{"compound": "NaBeP", "space_group": "P6_3/mmc", "method": "derived from r2SCAN and from AFQMC on cohesion (with the RPA's size correction)", "AFQMC cohesive energy density [eV/Å³]": 0.1924}